Simulation summary

Cd₅SSeTe₃ (R3m), (112̄0) facet, t_film = 4.4 Å by DFT-r2SCAN → calculated E$_{gap}$ 2.38 eV
MgTi$_{2}$C (R3m, rhombohedral), P substitutional on C (P$_{\mathrm{C}}$), substituted fraction x = 1/7 by SevenNet-l3i5 (machine-learned potential) → substitution energy 0.01 eV
Pt$_{2}$Cu$_{13}$ (P$\bar{1}$, triclinic), (0 1 0)-oriented surface, 10.7 Å thick by r2SCAN+SOC → density of states within about 0.2 eV of the Fermi energy 0.366 states/eV per atom
ZrO$_{2}$ (Pnma, orthorhombic) by DFT-PBEsol → onset energy of strong light absorption (abs. coeff. 10/μm) 4.737 eV, reflectance R at λ = 589 nm 13.76 %, imaginary refractive index (589 nm) 0.000, n at 193 nm 2.127, imaginary refractive index (193 nm) 1.214 [measured: ZrO2 (phase not stated): refractive index 2.19 (average index)]
Si$_{6}$C (R3m, rhombohedral), Ge substitutional on C (Ge$_{\mathrm{C}}$) (site 1 of 2), substituted fraction x = 1/8 by r2SCAN+SOC (remark: doubtful: it includes the strain energy of another functional's geometry) → substitution energy -1.88 eV
double perovskite Ba$_{2}$ZnReO$_{6}$, Sr substitutional on Ba (Sr$_{\mathrm{Ba}}$), substituted fraction x = 1/8 by SevenNet-0 (machine-learned potential) → substitution energy 0.08 eV
Ti2FeCoSb2 (R3m) by DFT-r2SCAN (remark: doubtful; without LO-TO splitting) → highest Γ-point phonon frequency 270 cm-1
MgCe2Cu2 (P4/mbm), Ca substituting for Mg, 1 in 6 by MGGAC → spin polarization near the Fermi level 24.59 %
FeRuAl$_{6}$ (Pmn2$_{1}$, orthorhombic) by vdW-DF-cx → calculated E$_{gap}$ 0.00 eV
Sr$_{2}$RuZnO$_{6}$ (C2/m, monoclinic), K substitutional on Sr (K$_{\mathrm{Sr}}$), substituted fraction x = 1/8 by BEEF-vdW → density of states within about 0.4 eV of the Fermi energy 0.381 states/eV per atom, spin polarization near the Fermi level 74.01 %, total spin magnetic moment of the cell 7 μ_B, max. atomic spin moment m$_{s}$ 1.135 μ_B
Zr$_{2}$AuGe$_{2}$ (P4/mbm, tetragonal), (1 0 0)-oriented surface, 10.2 Å thick by DFT-HSE06 → density of states within about 0.2 eV of the Fermi energy 0.511 states/eV per atom
V$_{3}$Mo$_{5}$ (Im$\bar{3}$m, cubic), neutral Mo vacancy defect (Va$_{\mathrm{Mo}}$) (next to 8 Mo), 32-atom supercell, Mo-rich conditions by DFT-r2SCAN (remark: doubtful: the cell, or its vacuum, may be too small for this result) → formation energy E$_{f}$ 3.76 eV